{"formula": "diamond-cubic Ge", "case": "C–vacancy pair, at the measured lattice, charge -2, spin 1, about Cs symmetry, nucleus: Ge with 4 Ge at 2.44 to 2.48 Å, 3.55 Å from the atom with the most spin, mean of 2 alike", "xc": "DD-PBE0 on HSE06 geometries", "remark": "the isotropic part lacks core polarization", "⁷³Ge isotropic HF parameter a [MHz]": -5.89, "uniaxial part (A∥ − A_iso)/2 of the Ge-73 hyperfine tensor [MHz]": -1.27}
{"formula": "zinc-blende SiGe", "sg": "F-43m", "case": "Pt on Si's site, an ordered alloy, charge +1, spin 1/2, about C3v symmetry, nucleus: Ge with 4 Si at 2.40 Å, 6.01 Å from the atom with the most spin, mean of 3 alike", "xc": "hybrid DFT (HSE06)", "remark": "sensitive to the k-mesh; the isotropic part lacks core polarization", "⁷³Ge isotropic HF parameter a [MHz]": -7.03, "uniaxial part (A∥ − A_iso)/2 of the Ge-73 hyperfine tensor [MHz]": -1.77}